Simulation summary

compound; symmetry; case; theory; remark; result; experiment
TaN; -; (112̄0) thin film, ca. 7 Å thick; DFT (PBE); -; average DOS within approximately ±0.2 eV of the Fermi level 0.542 states/eV per atom; -
ordered Ga₀.₂₅Al₀.₇₅; -; (100) thin film, ≈13-Å-thick layer, film plane {211} in the underlying cubic frame, outermost Ga exchanged for Ge; DFT (PBEsol); doubtful: the k-mesh, or the interpolation on it, may be too coarse; average DOS within approximately ±0.2 eV of the Fermi level 0.372 states/eV per atom; -
RuTi; -; (110) film, about 9 Å thick, with Ta for the outermost Ti; r2SCAN meta-GGA; -; average DOS within approximately ±0.2 eV of the Fermi level 0.531 states/eV per atom; -
Ti₃Nb; I4/mmm, #139; -; DFT (PBEsol); -; average DOS within approximately ±0.2 eV of the Fermi level 1.607 states/eV per atom; -
Co₂CrSi Heusler alloy; -; -; r2SCAN meta-GGA; -; "average DOS within approximately ±0.2 eV of the Fermi level 0.458 states/eV per atom; average electron speed at the Fermi level 2.536 10⁵ m/s; spin polarisation of the electronic states near the Fermi level 99.92 %; largest local spin magnetic moment μ_spin 2.073 Bohr magnetons"; -
YPb3; Pm-3m; -; DFT (PBE); doubtful; average DOS within approximately ±0.2 eV of the Fermi level 0.573 states/eV per atom; -
(010) AgAl₃ surface; R3̄m, #166; film thickness 5.8 Å; DFT (PBEsol); -; average DOS within approximately ±0.2 eV of the Fermi level 0.396 states/eV per atom; -
InGa2As2Sb; P3m1; -; DFT (PBEsol); doubtful; average DOS within approximately ±0.2 eV of the Fermi level 0.026 states/eV per atom; -
TaWMo; Fmm2; (010) surface, 9.2 Å film; DFT-LDA; -; average DOS within approximately ±0.2 eV of the Fermi level 0.728 states/eV per atom; -
(001) W₂MoSi₆ surface; C2/m, #12; film thickness 17.9 Å; DFT (PBE); -; average DOS within approximately ±0.2 eV of the Fermi level 0.351 states/eV per atom; -
Fe; -; (0001) thin film, ca. 10 Å thick, outermost iron exchanged for copper; DFT (PBE); doubtful; average DOS within approximately ±0.2 eV of the Fermi level 0.910 states/eV per atom; -
anti-CdI2-type Ti2O; P-3m1; (10-10) surface, 15.5 Å film; r2SCAN meta-GGA; -; average DOS within approximately ±0.2 eV of the Fermi level 0.878 states/eV per atom; -
(010) ordered Zr₀.₅Ti₀.₅Si surface; Pmn2₁, #31; film thickness 6.7 Å; r2SCAN+SOC; -; average DOS within approximately ±0.2 eV of the Fermi level 0.458 states/eV per atom; -
BaNi2As2; C2/m; (001) surface, 3.9 Å film; DFT (PBEsol); -; average DOS within approximately ±0.2 eV of the Fermi level 0.554 states/eV per atom; -
Ca₂PdCd; -; (010) thin film, ~8 Å thick, indexed on the ordered crystal's axes, outermost Ca replaced by Ba; DFT (PBEsol); doubtful; average DOS within approximately ±0.2 eV of the Fermi level 0.713 states/eV per atom; -
TaWSe₄; C2/m, #12; ultrathin sheet, 1 layer thick; DFT (PBE); -; average DOS within approximately ±0.2 eV of the Fermi level 0.555 states/eV per atom; -
(0001) Mn₃Sn surface; P6₃/mmc, #194; film thickness 8.6 Å; r2SCAN meta-GGA; -; "average DOS within approximately ±0.2 eV of the Fermi level 0.814 states/eV per atom; spin polarisation of the electronic states near the Fermi level -44.06 %; largest local spin magnetic moment μ_spin 3.705 Bohr magnetons"; -
4H-Ag; -; -; DFT (PBEsol); -; "average DOS within approximately ±0.2 eV of the Fermi level 0.269 states/eV per atom; average electron speed at the Fermi level 13.66 10⁵ m/s"; -
NiFe; C2/m, #12; -; r2SCAN meta-GGA; -; "average DOS within approximately ±0.2 eV of the Fermi level 0.780 states/eV per atom; average electron speed at the Fermi level 3.428 10⁵ m/s; spin polarisation of the electronic states near the Fermi level -65.05 %; largest local spin magnetic moment μ_spin 2.961 Bohr magnetons"; Fe0.5Ni0.5 (alloy, Fm-3m): ordered moment 2.6 μB (for Fe, neutron diffraction and magnetometry)
(001) FeCo₂ surface; I4/mmm, #139; film thickness 21.3 Å; DFT-LDA; -; "average DOS within approximately ±0.2 eV of the Fermi level 1.323 states/eV per atom; spin polarisation of the electronic states near the Fermi level -33.16 %; largest local spin magnetic moment μ_spin 2.336 Bohr magnetons"; -
(0001) Cu₃Sn surface; P6₃/mmc, #194; film thickness 4.2 Å; DFT (PBEsol); -; average DOS within approximately ±0.2 eV of the Fermi level 0.512 states/eV per atom; -
(001) AgFeAs surface; P4/nmm, #129; film thickness 18.3 Å; DFT-LDA; doubtful; average DOS within approximately ±0.2 eV of the Fermi level 0.459 states/eV per atom; -
Ti₂BC; -; (100) thin film, ~9 Å thick, indexed on the ordered crystal's axes, outermost Ti replaced by Mn; DFT (PBEsol); -; average DOS within approximately ±0.2 eV of the Fermi level 0.684 states/eV per atom; -
ordered Ta₀.₅Nb₀.₅C; -; (110) thin film, ~11 Å thick ({100} of the parent cubic lattice); revPBE; -; average DOS within approximately ±0.2 eV of the Fermi level 0.349 states/eV per atom; -